DFT results

* hydrogenated a-SiCN containing 39 atom % H (Si36N22C28H54 supercell), reaction Si-N + CH3OH → Si-OCH3 + H-N of one molecule with one Si-N bond, at one 1.75 Å bond picked for a low transition state, with the attacked Si bonded to 1 H and 3 N, and the leaving N to 3 Si at angles of 113° and 122° to the bond, before the molecule comes: r2SCAN+rVV10 (remark: the glass is a bond-switching model) Bader charge on Si at the site of attack 2.98 e, Bader charge q(N) of the leaving atom -2.31 e
* TiSi2 (Strukturbericht C54), (113) twin boundary, Ti on Si site, one antisite atom per 0.72 nm², with a the shortest axis and c the longest: PBEsol (remark: not checked against measurements) minimum segregation energy over all sites, relative to a substitutional site in bulk TiSi2 (negative if bound) -1.79 eV
* bridged organosilica glass (SiCOH) with 25% CH2 and 75% O bridges (simulated as Si32C16O48H32), one Xe atom, TS structure at the bottleneck window of one cell, a ring made up of 8 Si, 1 C and 7 O, centered 1.81 Å from the nearest atom of the guest-free glass, shortest contact r(Xe···H) = 2.71 Å: r2SCAN+rVV10 (remark: the glass is a bond-switching model) q_Bader(Xe) 0.05 e, maximum atomic displacement of the glass 1.48 Å, glass strain energy 0.89 eV
* gas-phase ion-pair formation e⁻ + InMe3(OH2) → InMe3⁻ + H2O⁺ + e⁻: r2SCAN-D4//ωB97X-D3(BJ) (remark: not checked against measurements) thermodynamic threshold (T = 0 K) 12.43 eV
* N dangling bond (backed by three Ga) with added H near the interface of Al2SiO5 on GaN(0001), interface 2 (Al2SiO5 on N-polar GaN(000-1)), 1.2 Å into the GaN: r²SCAN (remark: one site in one model; a lower structure may be missing; not checked against measurements) binding energy (positive if bound) relative to interstitial H 5.1 Å into the GaN (Fermi level at the VBM of GaN) 2.40 eV, binding energy (positive if bound) relative to interstitial H 5.1 Å into the GaN (Fermi level at mid-gap of GaN) 3.53 eV, binding energy (positive if bound) relative to interstitial H 5.1 Å into the GaN (Fermi level at the CBM of GaN) 3.15 eV
* amorphous indium gallium zinc oxide with an atomic ratio of In:Ga:Zn = 2:1:1, In atom (bonded to 5 O; 3.30 Å from the defect) at interstitial H (charge +1; as a hydroxyl; nearest metals Ga at 2.5 Å, In at 2.7 Å, In at 3.0 Å, In at 3.3 Å and Zn at 3.5 Å): r²SCAN (remark: such values missed their lab check, which had only other elements; a learned potential made the glass) ¹¹⁵In quadrupolar coupling constant C_Q 226 MHz, asymmetry parameter η of the electric field gradient tensor 0.85
* orthorhombic Hf0.5Zr0.5O2(100)/amorphous SiO2 stack, O atom (bonded to 2 Hf at 2.06 to 2.11 Å and 1 Zr at 2.14 Å; 2.7 Å from the defect's centre; 5.7 Å into the orthorhombic Hf0.5Zr0.5O2 from the interface) at an O vacancy (charge +1; spin moment 1 μB; 3.0 Å into the orthorhombic Hf0.5Zr0.5O2 from the interface) in a stack: PBEsol ΔSCF on HSE06 geometries (remark: atoms' shifts narrowly missed their lab check; one small model of the interface; the alloy is an ordered stand-in) initial-state part of the O 1s shift (relative to the mean line inside the orthorhombic Hf0.5Zr0.5O2 without the defect) 0.21 eV, final-state part of the O 1s CLS vs. the mean line in the interior of defect-free o-Hf0.5Zr0.5O2 -0.12 eV
* fragmentation pathway [CI3]⁺ → CI2 + [I]⁺ (gas phase): ωB97M-V//ωB97X-D3(BJ) (remark: not checked against measurements) D(0 K) 4.67 eV